r2SCAN+rVV10 gives ruthenium (10$\bar{1}$0) surface, bare before adsorption, with 1.1 × 10¹⁴ F atoms/cm² adsorbed (lateral cell area of 0.92 nm²) (remark: from a provisional projection; r2SCAN+rVV10's magnetism here may be an artefact) an average back-bond ICOHP to Ru before surface modification (bonds that stay intact, surface Ru that receives 1 added F) of -1.64 eV and an avg. ICOHP (Ru–Ru back bonds, intact), after modification, surface Ru bound to 1 added F of -1.54 eV.